Within rSCAN, half-Heusler TiRuSb is found to have a volume of 19.1 Å³/atom.